{"formula": "monoclinic Sr2CaWO6", "case": "(011) surface", "xc": "r2SCAN meta-GGA", "remark": "perhaps lowered by a distortion", "surface energy γ [J/m2]": 1.2}
{"formula": "CsSc3O5", "sg": "Pnma, no. 62", "xc": "r2SCAN+rVV10", "formation energy [eV/atom]": -3.5}